PdTiV (space group P4/nmm, no. 129) was studied in r2SCAN+SOC, where its magnetic anisotropy constant equals 0.022 MJ/m³ and its magnetic anisotropy energy equals 0.0060 meV per magnetic atom.
Co<sub>2</sub>GeNi<sub>8</sub> (space group C2/m, no. 12) was studied in r2SCAN+SOC, where its magnetic anisotropy constant equals 0.39 MJ/m³, its magnetic anisotropy energy equals 0.029 meV per magnetic atom, its magnetic anisotropy field equals 1.2 T, its magnetic hardness parameter equals 0.86 and its bound on the energy product equals 130 kJ/m³.
Within r2SCAN+SOC, MgFeTeO6 (space group P312) is found to have a magnetic anisotropy constant of 1.83 MJ/m³ and a magnetic anisotropy energy of 1.1 meV per magnetic atom.
Fe3Ni3Al2 (space group Pmmm) was studied in r2SCAN+SOC, where its magnetic anisotropy constant equals 0.38 MJ/m³, its magnetic anisotropy energy equals 0.044 meV per magnetic atom, its magnetic anisotropy field equals 0.80 T, its magnetic hardness parameter equals 0.58 and its bound on the energy product equals 282 kJ/m³.
NbO<sub>6</sub>TaV (space group P-31c, no. 163) was studied in r2SCAN+SOC, where its magnetic anisotropy constant equals 0.0079 MJ/m³ and its magnetic anisotropy energy equals 0.0049 meV per magnetic atom.
SrEu2I6 (space group P-31m) was studied in r2SCAN+SOC, where its magnetic anisotropy constant equals 0.011 MJ/m³ and its magnetic anisotropy energy equals 0.014 meV per magnetic atom.
Within r2SCAN+SOC, CuFe<sub>3</sub>Zr<sub>8</sub> (space group C222, no. 21) is found to have a magnetic anisotropy constant of 0.082 MJ/m³, a magnetic anisotropy energy of 0.039 meV per magnetic atom, a magnetic anisotropy field of 0.95 T, a magnetic hardness parameter of 1.48 and a bound on the energy product of 9 kJ/m³.
Within r2SCAN+SOC, Co<sub>2</sub>RuSc<sub>3</sub> (space group P4/mmm, no. 123) is found to have a magnetic anisotropy constant of -0.34 MJ/m³ and a magnetic anisotropy energy of -0.099 meV per magnetic atom.